Computed values

| formula | space group | case | theory | remark | result |
|---|---|---|---|---|---|
| PdPtRu₂Si₈ | R3m | at 6 GPa | DFT (PBEsol) | doubtful: the average over energy may be far from the value at the Fermi level itself, and can even change the other way | D(E) averaged from about 0.4 eV below to about 0.4 eV above E_F 0.335 states/eV per atom |
| Ru5Rh | P-3m1 | - | AM05 | - | D(E) averaged from about 0.4 eV below to about 0.4 eV above E_F 0.889 states/eV per atom |
| Al₂Ga₂B₃As₇ | I4̄m2 | - | revTPSS | doubtful | effective mass of electrons 0.29 m_0 |
| Cr₂NbHf₂N₅ | R3m | -1% biaxial strain in the (0001) plane | DFT (LDA) | - | lattice strain perpendicular to the (0001) planes 0.996 % |